{"formula": "Tl₄YAc₃Te₈ (thallium yttrium actinium telluride)", "sg": "R3̄m", "xc": "r²SCAN+rVV10", "cell volume per atom [A^3/atom]": 38}
{"formula": "ordered YTe₀.₂₅Se₀.₇₅", "sg": "Pm3̄m", "xc": "r²SCAN+rVV10", "cell volume per atom [A^3/atom]": 25}
{"formula": "HfTi₄Os intermetallic", "sg": "C2/m", "xc": "r²SCAN", "cell volume per atom [A^3/atom]": 17}
{"formula": "Ag₂Au intermetallic", "sg": "Immm", "xc": "r²SCAN", "cell volume per atom [A^3/atom]": 17}
{"formula": "Ba₂PtGe₃ (barium platinum germanide)", "sg": "Fmmm", "xc": "r²SCAN", "cell volume per atom [A^3/atom]": 27}
{"formula": "CeMgS₃ (cerium magnesium sulfide)", "sg": "P2₁/m", "xc": "r²SCAN", "cell volume per atom [A^3/atom]": 21}
{"formula": "CsBiSeS", "sg": "R3m", "xc": "r²SCAN+rVV10", "cell volume per atom [A^3/atom]": 32}
{"formula": "Li₂CeCu₂S₄ (lithium cerium copper sulfide)", "sg": "C2/m", "xc": "r²SCAN", "cell volume per atom [A^3/atom]": 19}